Task: estimate the r2SCAN result for Tl$_6$WO$_{12}$ (thallium tungsten oxide) in R$\bar{3}$.
Answer: enthalpy of formation -1.11 eV atom⁻¹

Task: estimate the r2SCAN+rVV10 result for Pt$_7$Te (platinum telluride) in Fm$\bar{3}$m.
Answer: enthalpy of formation 0.07 eV atom⁻¹